trigonal MgZn2As2 in P-3m1, H(i) | r²SCAN, against HSE06's band edges | donor ionization energy: 0.02 eV | acceptor ionization energy: 0.66 eV | trap depth of the deepest defect level, relative to the nearest band edge: 0.02 eV | formation energy of H_i⁺ at the VBM: 1.46 eV
Li2Al2W3TeO16 in P2, neutral O vacancy, O-rich | r2SCAN meta-GGA | formation energy: 1.40 eV